First-principles data

## Si(110)/SiO2 interface, Si dangling bond (backed by three Si, a centre of the Pb family) with added F near the interface, distance from interface 2 into the Si: 0.8 Å
r2SCAN meta-GGA results
remark: one site in one model; the site was built around H, so may be tight; a lower structure may be missing; not checked against measurements
binding energy (positive if bound) relative to interstitial F 7.8 Å into the Si (Fermi level at the VBM of Si): 2.45 eV
binding energy (positive if bound) relative to interstitial F 7.8 Å into the Si (Fermi level at mid-gap of Si): 2.83 eV
binding energy (positive if bound) relative to interstitial F 7.8 Å into the Si (Fermi level at the CBM of Si): 2.82 eV